Simulation summary

| compound | space group | case | theory | ionization potential (IP) [eV] |
|---|---|---|---|---|
| rutile HfO2 | P42/mnm | (001) surface, 8.0 Å film | vdW-DF-C09 | 5.08 |